Computed values

Formula  Symmetry  Functional  Volume [Å³/atom]
TaVN  P3m1, No. 156  RPBE  12